Simulation summary

crystal & symmetry & functional & remark & result \\
\hline
Mg$_{16}$ZnAl$_{12}$ & I$\bar{4}$3m & r2SCAN & - & formation energy 0.01 eV per atom \\
Rb$_8$ZrMo$_6$O$_{24}$ & C2/m & r2SCAN & - & conduction-band effective mass 7.40 m_0 \\
Sr$_3$SbP & Pnma & r2SCAN+rVV10 & - & b-axis hole effective mass 0.78 m_0; a-axis hole mass m$_h$,a 1.5 m_0; m$_h$* (∥ c) 2.5 m_0 \\
WCoRh$_2$ & Amm2 & r2SCAN & - & V/N 13.4 Å³ per atom \\
PtO$_2$ & R$\bar{3}$m & r2SCAN+rVV10 & - & V/N 11.8 Å³ per atom \\
Sc$_4$ZrRu & P4/mmm & r2SCAN & - & free-carrier plasma frequency 2.97 eV; v$_F$,rms 2.87 ×10⁵ m/s; interconnect figure of merit ρλ 17.2 ×10⁻¹⁶ Ω m²; min. plasma freq. 2.36 eV; ħω_p (max) 3.23 eV; ρλ product along the best axis 14.4 ×10⁻¹⁶ Ω m² \\
Mn$_2$Hg$_5$ & P4/mbm & r2SCAN & - & reflectivity at 450 nm 68 %; reflectivity at 550 nm 69 %; reflectivity at 633 nm 68 %; reflectivity at 650 nm 67 % \\
CrSnF4 & C2/c & r2SCAN+U & - & ρ$_{calc}$ 4.67 g/cc \\
MnPd3O8 & R-3m & r2SCAN shifted to the HSE06 gap & - & n(0) 2.64; electronic contribution to the dielectric constant 6.97; refractive index n (λ = 589 nm) 2.85; zero-frequency electronic birefringence Δn(0) 0.056; birefringence value (Δn) at λ = 589 nm 0.061; V$_d$ 9.4 \\
Cu3CoF8 & P1 & r2SCAN+U & - & elastic stiffness constant C$_{11}$ 111 GPa; elastic stiffness constant C$_{12}$ 41.6 GPa; elastic stiffness constant C$_{13}$ 53.9 GPa; elastic stiffness constant C$_{22}$ 91.2 GPa; elastic stiffness constant C$_{23}$ 32.9 GPa; elastic stiffness constant C$_{33}$ 146 GPa \\
HfPd$_4$Al$_5$ & P4/mmm & r2SCAN & - & average atomic basin volume of hafnium from Bader analysis 17.9 Å³; average atomic basin volume of palladium from Bader analysis 22.0 Å³; average atomic basin volume of aluminum from Bader analysis 8.9 Å³ \\
Y$_5$PdZn$_4$ & P4/mmm & r2SCAN & - & ε$_2$^inter(0.5 eV) 36; ε$_2$^inter(0.75 eV) 32; ε$_2$^inter(1 eV) 27; ε$_2$^inter(1.25 eV) 18; ε$_2$^inter(1.5 eV) 17; ε$_2$^inter(2 eV) 14 \\
LaIr$_4$Se$_8$ & R$\bar{3}$m & r2SCAN & - & La 5d orbital occupancy per atom 1.9; La 4f orbital occupancy per atom 0.3; occupied La 4f band centre relative to E$_F$ -1.65 eV; Ir 5d orbital occupancy per atom 7.7; occupied Ir 5d band centre relative to E$_F$ -2.61 eV; Se 4p orbital occupancy per atom 4.3 \\
TlZnAlF6 & Imma & r2SCAN & - & distance to the convex hull 8 meV atom⁻¹; cohesive energy 4.43 eV per atom; ρ$_{calc}$ 5.43 g/cc; formation energy with SOC -3.023 eV per atom \\
Ni$_{12}$RhGe$_3$ & P4/mmm & r2SCAN & - & distance between the nearest nickel and germanium atoms 2.49 angstrom; Ni–Ni nearest-neighbor distance 2.50 angstrom; distance between the nearest nickel and rhodium atoms 2.51 angstrom \\
HoAgS$_2$ & P4$_1$2$_1$2 & HSE06 & 4f levels left out & calculated smallest direct gap 2.64 eV \\